{"compound": "rhombohedral Sc6YN7", "space_group": "R-3m", "system": "-0.5% biaxial strain parallel to (0001)", "method": "PBEsol", "density of states within about 0.4 eV of the Fermi energy [states/eV per atom]": 0.044, "strain-induced change in total energy [meV atom⁻¹]": 0.936, "avg. in-plane stress (+ = tension) [GPa]": -2.376}